First-principles data

At the SCAN0 level, trigonal Ag2C2N2TeSe (space group P3m1) shows a computed band gap of 3.01 eV.
According to r²SCAN, Nb3NiO8 (space group Cm) has a density of states within about 0.4 eV of the Fermi level of 0.206 states/eV per atom, a spin polarisation near the Fermi level of -6.72 % and a largest spin moment on one atom of 1.667 μB.
At the MACE-MPA-0 (machine-learned potential) level, Ga4NP3 (space group P3m1) (+2% uniaxial strain along [1-100], other dimensions held) shows an energy relative to the unstrained cell of 2.774 meV/atom and a uniaxial stress, positive in tension of 2.297 GPa.
At the r²SCAN level, rhombohedral Au2Ag3 (space group R-3m) shows a volume of 17.4 Å³ per atom.
At the PET-OMat-S (machine-learned potential) level, Zn2BiI (space group P4/mmm) shows an elastic constant C11 of 44.15 GPa, an elastic constant C12 of 60.24 GPa, an elastic constant C13 of 22.64 GPa, an elastic constant C33 of 80.97 GPa and an elastic constant C44 of 16.56 GPa.
At the DD-RSH-CAM level, orthorhombic C2Cl4N3P (space group Cmcm) (at 1.5 gigapascals) shows a computed band gap of 6.86 eV.
At the GGA-PBEsol level, trigonal Ni2PtAl3 (space group P3m1) (+1% isotropic strain within the (10-10) plane) shows a volume of 13.5 Å³ per atom.
At the PET-OMat-S (machine-learned potential) level, monoclinic Cs2RbKCd4P4 (space group C2/m) (+2% (010) biaxial strain, out-of-plane dimension fixed) shows an energy relative to the unstrained cell of 4.612 meV/atom and a mean in-plane stress, positive in tension of 1.105 GPa.
At the SG4 level, TlNO2 (space group P3121) (-1.2% biaxial strain in the (0001) plane) shows a mean electron mass of 0.99 electron masses.
At the TASK level, monoclinic B4SbAsP2 (space group Pm) shows a hole mass (harmonic mean over directions) of 0.290 m_e.
At the B3LYP level, alpha-Mg2C3 (at 12 gigapascals) shows a computed smallest direct gap of 4.019 eV and a median energy of the optical transitions of 6.477 eV.
According to sX-LDA, triclinic C22H10Cl4N2 (space group P-1) (at 6 gigapascals) has a computed band gap of 1.54 eV.
According to PET-OMat-S (machine-learned potential), PtNi3Cu2 (space group P-3m1) (remark: without LO-TO splitting) has a top optical phonon of 263 cm⁻¹.
According to r²SCAN, rhombohedral Al3NO7 (space group R3m) has a shear modulus (Hill average) of 71.29 GPa, a Young's modulus (Hill average) of 182.6 GPa, an elastic constant C11 of 247.2 GPa, an elastic constant C12 of 110.5 GPa and an elastic constant C13 of 71.31 GPa.
At the r²SCAN level, 4H-GeC (-4.5% uniaxial deformation along [0001]) shows a lowest optical phonon at the zone centre (negative if imaginary) of 122.4 cm⁻¹, a mean electronic relative permittivity of 7.426, a long-wavelength refractive index (mean over directions) of 2.725 and a birefringence (extraordinary less ordinary index) of -0.073.
According to PBEsol+DMFT, monoclinic CrMn3P4 (space group Pm) has a largest lasting moment of a d shell in the paramagnet of 0.782 μB, a largest instantaneous moment of a d shell of 2.018 μB and a mass enhancement of the quasiparticles of 1.673.
According to PET-OMat-S+D3(BJ) (machine-learned potential), AuS2Br (space group C2221) has an energy of formation of -0.20 eV per atom.
According to GGA-PBEsol, rhombohedral Mn4Ir2Co (space group R-3m) (same cell size and shape as Ti4Ir2Co) has a net moment of 2.06 μB per atom.
At the rVV10 level, triclinic C12H12N2Te2 (space group P-1) (at 6 gigapascals) shows a hole mass (harmonic mean over directions) of 0.706 m_e.
According to DD-PBE0+SOC, orthorhombic C4H6I2N2Zn (space group Cmcm) (at 8 gigapascals) has a computed band gap of 4.84 eV.
According to r²SCAN, hexagonal Co5Al (space group P-62m) (+2% (0001) biaxial strain, out-of-plane dimension fixed) has a net moment of 1.40 μB per atom.
At the GGA-PBEsol level, TiAu4 (space group I4/m) (-3% uniaxial strain along [110]) shows an energy relative to the unstrained cell of 5.341 meV/atom and a uniaxial stress, positive in tension of -3.350 GPa.
At the AM05+SOC level, hexagonal ZrNi7 (space group P-6m2) shows a density of states within about 0.2 eV of the Fermi level of 1.542 states/eV per atom, a largest spin moment on one atom of 0.302 μB and a largest orbital moment on one atom, in size of 0.034 μB.
According to GGA-PBEsol, monoclinic Ga2AlP3 (space group Cm) has a hole mass (harmonic mean over directions) of 0.305 m_e.